B3LYP-D4/C-PCM with no outer waters predicts that [WF3(OH)2(H2O)]- (solvent: water) (octahedral, S = 1) (remark: a species may have a lower form) has an interatomic distance between bonded tungsten and fluorine atoms of 2.013 Å, a W–O distance to the hydroxido ligand of 1.974 Å and a length of the W–O(aqua) bond of 2.202 Å.